Calculated properties

With r²SCAN, we obtain for sulfur incorporated on the oxygen sublattice in ordered Hf0.5Zr0.5O2 (space group Pc, #7) (O site, CN = 2 Hf + 1 Zr, ⟨d⟩ = 2.11 Å, M = 1 μB (q = +3) and 0 μB (q = +2), metastable geometry for q = +2) (remark: one charge is never the lowest (negative U); this method missed its lab check) a transition level above valence band (+3/+2) of 0.15 eV and a transition level below conduction band (+3/+2) of 4.32 eV.

Calculations on a vacancy of In beside an adatom of H in free-standing monolayer InSe with HSE06 (remark: such values missed their lab check) yield a transition level above valence band (0/-1) of 2.31 eV, a transition level below conduction band (0/-1) of -0.04 eV, a transition level relative to the vacuum level (0/-1) of -4.13 eV, a transition level above valence band (-1/-2) of 2.47 eV, a transition level below conduction band (-1/-2) of -0.20 eV and a transition level relative to the vacuum level (-1/-2) of -3.97 eV.

With HSE06, we obtain for a tantalum interstitial defect in rock salt lead monoselenide (space group Fm-3m, #225) (remark: a lower state may be missing; spin-orbit coupling matters here, and is left out; less sure for a partly filled d or f shell; an unsure finite-size correction; this method missed its lab check) a transition level above valence band (+5/+4) of 0.54 eV and a transition level below conduction band (+5/+4) of 0.18 eV.

Calculations on a nearest-neighbor N_Se–N_Se pair on opposite sides of a free-standing 2H-MoSe2 monolayer with rev-vdW-DF2 (remark: such values missed their lab check) yield a transition level above valence band (0/-1) of 1.30 eV, a transition level below conduction band (0/-1) of 0.19 eV, a transition level relative to the vacuum level (0/-1) of -4.23 eV, a transition level above valence band (-1/-2) of 1.43 eV, a transition level below conduction band (-1/-2) of 0.06 eV and a transition level relative to the vacuum level (-1/-2) of -4.10 eV.

Calculations on a tantalum interstitial defect in rhombohedral dibismuth tritelluride with r2SCAN+rVV10 with HSE06 band edges (remark: a lower state may be missing; spin-orbit coupling matters here, and is left out; less sure for a partly filled d or f shell; a charge may not be stable; this method missed its lab check) yield a transition level above valence band (+4/+3) of 0.28 eV, a transition level below conduction band (+4/+3) of 0.56 eV, a transition level above valence band (+3/+2) of 0.61 eV, a transition level below conduction band (+3/+2) of 0.24 eV, a transition level above valence band (+2/+1) of 0.81 eV and a transition level below conduction band (+2/+1) of 0.03 eV.

With HSE06, we obtain for Mo on Al's site in alpha-Al2O3 (space group R-3c) (net spin 2 μB at charge +1 and 3 μB at charge 0) a transition level above valence band (+1/0) of 3.45 eV and a transition level below conduction band (+1/0) of 4.67 eV.

Calculations on scandium incorporated on the tungsten sublattice in WO3 (tungstia) (space group P2_1/c, #14) with HSE06 (remark: less sure for a partly filled d or f shell; a charge may not be stable; the host's gap is unsure) yield a transition level above valence band (+3/+2) of 0.26 eV, a transition level below conduction band (+3/+2) of 2.90 eV, a transition level above valence band (+2/+1) of 1.02 eV, a transition level below conduction band (+2/+1) of 2.15 eV, a transition level above valence band (+1/0) of 1.10 eV and a transition level below conduction band (+1/0) of 2.06 eV.

Calculations on gold incorporated on the boron sublattice in Al7BN8 (space group Cm, #8) (alloy with an ordered atomic arrangement) with G0W0@r2SCAN + r2SCAN relaxation energies (remark: spin-orbit coupling matters here, and is left out; less sure for a partly filled d or f shell; a lower state may be missing; the host's gap may be too narrow; a doubtful quasiparticle; not converged with the cell's size; not checked against measurements) yield a transition level above valence band (+1/0) of 1.11 eV.

Calculations on chlorine incorporated on the phosphorus sublattice in zinc blende gallium monophosphide (net spin moment: 1 μB for charge +1, 0 μB for charge 0) with DD-r2SCAN (remark: one charge is never the lowest (negative U)) yield a transition level above valence band (+1/0) of 1.50 eV and a transition level below conduction band (+1/0) of 0.85 eV.

With r²SCAN, we obtain for N on C's site next to a vacancy of C in 4H-SiC (space group P63mc) (on the hexagonal site of C and the quasi-cubic site of C, net spin 1 μB at charge 0 and 0 μB at charge -1) (remark: this method missed its lab check) a transition level above valence band (0/-1) of 1.73 eV and a transition level below conduction band (0/-1) of 0.88 eV.

With HSE06, we obtain for nitrogen incorporated on the oxygen sublattice in rutile germanium(IV) oxide (total magnetization (μB): 1 for q = +4, 0 for q = +3, metastable minimum for q = +3) (remark: it has rearranged away from the named sites; the same atoms are lower as another defect; one charge is never the lowest (negative U)) a transition level above valence band (+4/+3) of 0.58 eV and a transition level below conduction band (+4/+3) of 3.19 eV.

Calculations on tantalum incorporated on the gallium sublattice in beta-gallium sesquioxide (space group C2/m, #12) (6-fold O-coordinated Ga site, mean distance 2.00 Å, total magnetic moment 0 μB for q = +2 and 1 μB for q = +1) with DD-r2SCAN yield a transition level above valence band (+2/+1) of 4.46 eV and a transition level below conduction band (+2/+1) of 1.08 eV.